First-principles data

compound; symmetry; case; theory; density of states within about 0.4 eV of the Fermi level [states/eV per atom]
LiAuAsCl; Pmmn, orthorhombic; neutral Vac_As, 32 atoms per supercell; r2SCAN; 0.198
ordered Ga₀.₆In₀.₄Sb; R3m, rhombohedral; neutral Ga_Sb (site 1 of 5), 30 atoms per supercell; PBE; 0.179
ZnSnAsSb; R3m, rhombohedral; neutral As_Sn, 28 atoms per supercell; PBE; 0.133
TiCoNiSi₆; P3m1, trigonal; neutral Co_Si (next to 3 Co, 6 Si and 1 Ti), 36 atoms per supercell; PBEsol; 0.406
GeAs; I4mm, tetragonal; -; PBEsol; 0.322
YRh₂Si₂; I4/mmm, tetragonal; Co_Rh, substituted fraction x = 1/10; PBEsol; 0.445
ordered Sn₀.₂₅Ge₀.₇₅; P4̄m2, tetragonal; -; LDA; 0.068
rocksalt ZrC; -; -; RPBE; 0.156